DFT results

Formula; Space group; Functional; Volume per atom [A^3/atom]
La₁₁Co₄In₉; P2/m; r2SCAN; 27.5
CaPd₃Ge; P4mm; r2SCAN; 18.5
V₄W₅Mo₂; C2/m; r2SCAN; 14.9
NiRhZn₃; Cmcm; r2SCAN; 12.8